{"compound": "PtB (platinum monoboride)", "space_group": "Cmcm", "method": "r2SCAN", "lowest optical phonon at the zone centre (negative if imaginary) [cm⁻¹]": -122.0}
{"compound": "aluminum tin telluride (AlSnTe₃)", "space_group": "P3̄1m", "method": "rVV10", "lowest optical phonon at the zone centre (negative if imaginary) [cm⁻¹]": 20.68}